{"compound": "SiH2Cl adsorbed on the Co/Si-terminated (100) surface of CoSi at an acetylacetonate precoverage of 2.6 nm⁻²", "system": "1.56 nm² cell, acac: acetylacetonate", "method": "r²SCAN+rVV10//rev-vdW-DF2", "remark": "the same calculation in rev-vdW-DF2 missed its lab check on clean surfaces; the slab's lower magnetic state isn't used; the clean surface's cell may differ in width", "change in adsorption energy relative to the clean surface (positive = weaker binding) [eV]": 0.81}
{"compound": "MoO2(acac)2 adsorbed on Mo(110) precovered with 14.3 Zn per nm²", "system": "1.75 nm² cell, acac: acetylacetonate", "method": "r²SCAN+rVV10//rev-vdW-DF2", "remark": "the same calculation in rev-vdW-DF2 missed its lab check on clean surfaces; an adsorbed state may be short-lived; it binds differently on the clean surface", "change in adsorption energy relative to the clean surface (positive = weaker binding) [eV]": 4.29}
{"compound": "incoming B atom adsorbed on Rh(211) with 11.2 B per nm² already on the surface", "system": "lateral cell area: 1.78 nm²", "method": "optB88-vdW//rev-vdW-DF2", "remark": "the same calculation in rev-vdW-DF2 missed its lab check on clean surfaces; the clean surface's cell may differ in width", "change in adsorption energy relative to the clean surface (positive = weaker binding) [eV]": 0.85}
{"compound": "atomic O adsorbed on Ru(0001) precovered with 3.1 Me-amd per nm²", "system": "1.59 nm² cell, Me-amd: N,N'-dimethylacetamidinate", "method": "RPBE//rev-vdW-DF2", "remark": "the same calculation in rev-vdW-DF2 missed its lab check on clean surfaces; the clean surface's cell may differ in width", "change in adsorption energy relative to the clean surface (positive = weaker binding) [eV]": 0.18}
{"compound": "SiHI2 adsorbed on Ni/Si-terminated NiSi(111) precovered with 1.3 iPr-amd per nm²", "system": "1.54 nm² cell, iPr-amd: N,N'-diisopropylacetamidinate", "method": "r²SCAN+rVV10//rev-vdW-DF2", "remark": "the same calculation in rev-vdW-DF2 missed its lab check on clean surfaces; an adsorbed state may be short-lived; the clean surface's cell may differ in width", "change in adsorption energy relative to the clean surface (positive = weaker binding) [eV]": 0.15}
{"compound": "SiH3SiH2 adsorbed on CsCl-type RuSi(110), Ru/Si termination, Cl precoverage 7.2 nm⁻²", "system": "lateral cell area: 0.97 nm²", "method": "rev-vdW-DF2", "remark": "this method missed its lab check on clean surfaces; the surface itself rearranges; an adsorbate has partly split; a bond is so stretched that an adsorbate may be little more than its pieces; an adsorbed state may be short-lived; the clean surface was searched harder than the layer", "change in adsorption energy relative to the clean surface (positive = weaker binding) [eV]": 1.15}
{"compound": "O3 adsorbed on Ir(211) precovered with 9.1 O per nm²", "system": "1.09 nm² cell", "method": "RPBE//rev-vdW-DF2", "remark": "the same calculation in rev-vdW-DF2 missed its lab check on clean surfaces; the layer rearranges into a higher form than its reference, and a lower one may exist; an adsorbed state may be short-lived; it may split as it lands; a stray imaginary mode, so a lower structure may lie near; the layer has a lower arrangement that the search missed; the search may have missed a lower arrangement of the layer", "change in adsorption energy relative to the clean surface (positive = weaker binding) [eV]": 2.90}
{"compound": "SiH3SiH2SiH2 adsorbate on Si-terminated NiSi2(111) bearing 8.7 Cl atoms nm⁻²", "system": "lateral cell area: 1.15 nm²", "method": "RPBE//rev-vdW-DF2", "remark": "the same calculation in rev-vdW-DF2 missed its lab check on clean surfaces; the surface itself rearranges; the layer rearranges into a higher form than its reference, and a lower one may exist; an adsorbed state may be short-lived", "change in adsorption energy relative to the clean surface (positive = weaker binding) [eV]": 2.01}